First-principles data

PBEsol gives a (11-20) surface slab of BaPdAs (about 9 Å thick, with Co for the outermost Pd) an electron work function of 3.14 eV.